Simulation summary

AuCl₂IK₄ [P2/m] by SOGGA => direction-averaged hole mass mh (harmonic mean) 1.426 m_0
Ga₃InP₂Sb₂ [C2] by r2SCAN+SOC => direction-averaged hole mass mh (harmonic mean) 0.119 m_0
Cs₃GaI₅K [P1] by DFT-PBEsol (remark: doubtful) => direction-averaged hole mass mh (harmonic mean) 2.180 m_0
LuO₆Sc₃ [R3] by DFT (LDA) (remark: doubtful) => direction-averaged hole mass mh (harmonic mean) 1.887 m_0
O₈PSc₂V [I4̄m2] by DFT (r2SCAN) => direction-averaged hole mass mh (harmonic mean) 5.195 m_0, ω_max(Γ) of the simulation cell 1036 cm-1, mixing energy relative to ScVO₄ and ScPO₄ in the I41/amd structure 8.478 meV/atom
BaCdO2 [P3121] by WC (remark: doubtful) => direction-averaged hole mass mh (harmonic mean) 4.839 m_0
Ag2Zn2AlGaSe6 [P1] by DFT (r2SCAN) => direction-averaged hole mass mh (harmonic mean) 0.896 m_0
BaFeO₆SrTa [F4̄3m] by LAK (remark: not the ground state; doubtful) => direction-averaged hole mass mh (harmonic mean) 0.687 m_0
HfPt2S6 [C2/m] by r2SCAN+D3(BJ) => direction-averaged hole mass mh (harmonic mean) 1.383 m_0
Ba₅MgS₆ [C2/m] by r2SCAN+D3(BJ)-ATM => direction-averaged hole mass mh (harmonic mean) 0.625 m_0
Fr5HBr4 [I4/m] by DFT-PBEsol (remark: doubtful) => direction-averaged hole mass mh (harmonic mean) 2.453 m_0
CCuNTe [P6₃mc] by DFT-PBEsol => direction-averaged hole mass mh (harmonic mean) 0.343 m_0, GH 14.23 GPa, VRH-averaged elastic modulus E 38.43 GPa, second-order elastic constant C11 52.18 GPa, second-order elastic constant C12 28.73 GPa
Al₃As₂CuSe₂ [P4̄m2] by DFT (LDA) => direction-averaged hole mass mh (harmonic mean) 0.333 m_0
Ga₂In₂S₅Te [Cm] by HSE06+D3(BJ) => direction-averaged hole mass mh (harmonic mean) 0.472 m_0, GH 23.37 GPa, VRH-averaged elastic modulus E 59.23 GPa, ω_max(Γ) of the simulation cell 405.5 cm-1, mixing energy relative to InGaTe₃ and InGaS₃ in the Cmc21 structure 15.68 meV/atom, Voigt-Reuss-Hill Poisson ratio ν_VRH 0.267
Cl₆In₂LaNa [R3] by DFT (r2SCAN) => direction-averaged hole mass mh (harmonic mean) 3.401 m_0
Ge₂Nb₂O₇ [C2/m] by optPBE-vdW => direction-averaged hole mass mh (harmonic mean) 1.055 m_0
Ti2SnO6 [P-31m] by revTPSS => direction-averaged hole mass mh (harmonic mean) 1.249 m_0
Ag₂BeS₄Si [I4̄] by DFT (r2SCAN) => direction-averaged hole mass mh (harmonic mean) 0.944 m_0
BKO₂ [I4̄2d] by rSCAN => direction-averaged hole mass mh (harmonic mean) 1.490 m_0
GaMgRhTi [F4̄3m] by DFT (r2SCAN) => direction-averaged hole mass mh (harmonic mean) 0.873 m_0, GH 54.99 GPa, VRH-averaged elastic modulus E 146.2 GPa, second-order elastic constant C11 171.1 GPa, second-order elastic constant C12 129.3 GPa
AlAs₄Ga₅Sb₂ [Pmm2] by DFT (r2SCAN) => direction-averaged hole mass mh (harmonic mean) 0.232 m_0
AsCd₄P₇ [P2] by GLLB-SC => direction-averaged hole mass mh (harmonic mean) 0.615 m_0
AgCu2VSe4 [P-42m] by DFT-PBEsol => direction-averaged hole mass mh (harmonic mean) 0.576 m_0, GH 17.61 GPa, VRH-averaged elastic modulus E 45.20 GPa, second-order elastic constant C11 72.33 GPa, second-order elastic constant C12 18.48 GPa
AuLiO₄Sr₂ [P4/mmm] by DFT (r2SCAN) => direction-averaged hole mass mh (harmonic mean) 1.338 m_0